Computed values

| Compound | System | Functional | Remark | Result |
|---|---|---|---|---|
| a-Al2O3/a-SiO2 stack | interstitial H (charge -1; 1.5 Å into the amorphous Al2O3 from the interface; nearest its centre are H at 0.0 Å, Al at 1.7 Å and Al at 1.9 Å) in a stack | PBEsol on HSE06 geometries | atoms' shifts narrowly missed their lab check; one small model of the interface | defect-induced initial-state O 1s binding-energy shift for one atom 2.7 Å from the defect center (3rd highest value among 3 site types at that distance) -0.79 eV; initial-state O 1s core-level shift (CLS) in binding energy due to the defect for a single atom at 2.7 Å from its centre (2nd highest in value of 3 inequivalent sites there) -0.57 eV; defect-induced O 1s XPS binding energy shift in the initial-state approximation for the one atom of the highest-valued of 3 types located 2.7 Å from the center of the defect -0.35 eV; initial-state contribution to the defect-induced Al 2p binding-energy shift of an atom 2.7 Å from the defect's center -0.60 eV; initial-state contribution to the defect-induced O 1s binding-energy shift of an atom 2.8 Å from the defect's center -0.52 eV; initial-state contribution to the defect-induced Al 2p binding-energy shift of an atom 3.0 Å from the defect's center -0.19 eV |
| a-Al2O3/a-InGa3Zn2O8 stack | O vacancy with added 2 H (charge +2; 0.9 Å into the amorphous InGa3Zn2O8 from the interface; nearest its centre are O at 1.7 Å, H at 1.8 Å and O at 1.8 Å) in a stack | PBEsol on HSE06 geometries | atoms' shifts narrowly missed their lab check; one small model of the interface; includes a wider rearrangement of the stack | initial-state contribution to the defect-induced O 1s binding-energy shift of an atom 1.7 Å from the defect's center 0.83 eV; initial-state contribution to the defect-induced O 1s binding-energy shift of an atom 1.8 Å from the defect's center -0.01 eV; initial-state contribution to the defect-induced Ga 2p binding-energy shift of an atom 2.0 Å from the defect's center 0.33 eV; initial-state contribution to the defect-induced Ga 2p binding-energy shift of an atom 2.1 Å from the defect's center 0.54 eV; initial-state contribution to the defect-induced O 1s binding-energy shift of an atom 2.7 Å from the defect's center 0.18 eV; initial-state contribution to the defect-induced In 3d binding-energy shift of an atom 2.8 Å from the defect's center 0.40 eV |
| SiO2 on Si(001) (model 3) | Si dangling bond (backed by three O) (charge 0; spin moment 1 μB; 3.6 Å into the amorphous SiO2 from the interface; nearest its centre are Si at 0.0 Å, O at 1.6 Å and O at 1.6 Å) in a stack | PBEsol on HSE06 geometries | atoms' shifts narrowly missed their lab check; one small model of the interface | initial-state contribution to the defect-induced O 1s binding-energy shift of an atom 3.9 Å from the defect's center 0.02 eV; average initial-state O 1s BE shift due to the defect for 2 atoms 4.0 Å from its center 0.01 eV; average initial-state O 1s BE shift due to the defect for 4 atoms 4.1 Å from its center 0.00 eV; initial-state contribution to the defect-induced O 1s binding-energy shift of an atom 4.2 Å from the defect's center 0.01 eV |